We ran r2SCAN on lithium cobalt oxide (LiCo4O8) (F-43m) and found that its largest site-resolved magnetic moment is 0.49 μ_B, its volume magnetization μ0M is 0.28 T, its abs((N_↑ − N_↓)/(N_↑ + N_↓)) at EF is 100 % and its energy change from FM to the most stable non-FM ordering is 17 meV per magnetic atom. We ran PBE on Co2Rh4GaGe (R-3m) and found that its magnetic moment is 0.7 μ_B/atom. We ran r2SCAN+rVV10 on LiCdI3 (Pm) and found that its area-normalized exfoliation energy is 13.1 meV/Å^2. We ran HSE06 on CsHgSbS3 (Cmc2_1) and found that its calculated Eg^dir is 2.39 eV. We ran r2SCAN on europium niobium vanadium boride (EuNbVB6) (P6mm) and found that its average volume per atom is 10 Å³/atom. We ran PBE on DyRh2Be2 (P-3m1) and found that its average volume per atom is 16 Å³/atom. We ran r2SCAN on YB3C3 (R-3c) and found that its rigidity modulus is 103 GPa and its Young's modulus E is 256 GPa. When Tm3O3(BO3) (R-3) is calculated with PBE, the average volume per atom is 12 Å³/atom. When AgAsSe2 (P21/c) is calculated with r2SCAN, the magnetic moment is 0.0 μ_B/atom. We ran r2SCAN+U on K3Ti2V2F13 (I4/mmm) and found that its enthalpy of formation is -3.3 eV atom⁻¹. When CoRuBe2 (Fm-3m) is calculated with r2SCAN, the enthalpy of formation is -0.2 eV atom⁻¹. We ran PBE on PbS (Pm) and found that its magnetic moment is 0.0 μ_B/atom.